monoclinic zirconia in P2_1/c, monoclinic, carbon-germanium pair (C_O–Ge_Zr), charge +1, spin 1/2, on the O site with 4 Zr at a mean 2.21 Å, about C1 symmetry, nucleus: O with 3 Zr at 2.09 to 2.18 Å, 2.73 Å from the atom with the most spin / hybrid DFT (HSE06) (remark: this charge is never the stable one) / principal ¹⁷O hyperfine value (smallest in size) -7.62 MHz / principal ¹⁷O hyperfine value (middle in size) -7.89 MHz / principal ¹⁷O hyperfine value (largest in size) -17.0 MHz / core-polarization part of the isotropic ¹⁷O hyperfine coupling 2.09 MHz
α-Al2O3 in R-3c, N on O's site next to interstitial Cu, charge +2, spin 1, about C1 symmetry, nucleus: O with 1 Cu at 1.93 Å and 4 Al at 1.93 to 2.09 Å, 1.93 Å from the atom with the most spin, mean of 2 alike / hybrid DFT (HSE06) / principal ¹⁷O hyperfine value (smallest in size) -10.0 MHz / principal ¹⁷O hyperfine value (middle in size) -11.1 MHz / principal ¹⁷O hyperfine value (largest in size) -48.1 MHz / core-polarization part of the isotropic ¹⁷O hyperfine coupling 10.1 MHz
monoclinic hafnium oxide in P2_1/c, monoclinic, lanthanum-niobium pair (La_Hf–Nb_Hf), charge -1, spin 1/2, about C1 symmetry, nucleus: O with 1 Nb at 2.04 Å and 2 Hf at 2.07 to 2.12 Å, 2.04 Å from the atom with the most spin / hybrid DFT (HSE06) / principal ¹⁷O hyperfine value (smallest in size) -4.54 MHz / principal ¹⁷O hyperfine value (middle in size) 6.20 MHz / principal ¹⁷O hyperfine value (largest in size) 8.16 MHz / core-polarization part of the isotropic ¹⁷O hyperfine coupling 1.25 MHz
HfZrO4 (HZO) in Pc, monoclinic, aluminum-yttrium pair (Al_Hf–Y_Hf), polar orthorhombic phase, Hf and Zr in alternate (001) planes, charge -1, spin 1/2, about C1 symmetry, nucleus: O with 1 Zr at 2.06 Å, 1 Hf at 2.10 Å and 1 Y at 2.14 Å, 2.92 Å from the atom with the most spin / hybrid DFT (HSE06) (remark: this charge is never the stable one) / principal ¹⁷O hyperfine value (smallest in size) -0.47 MHz / principal ¹⁷O hyperfine value (middle in size) -0.57 MHz / principal ¹⁷O hyperfine value (largest in size) -11.1 MHz / core-polarization part of the isotropic ¹⁷O hyperfine coupling 2.79 MHz